Calculated properties

| Compound | Method | Near-Fermi-level density of states (DOS, window half-width ≈ 0.2 eV) [states/eV per atom] | Average band velocity magnitude at EF [10⁵ m/s] |
|---|---|---|---|
| L12 PuPd3 | MS0 | 6.405 | 0.760 |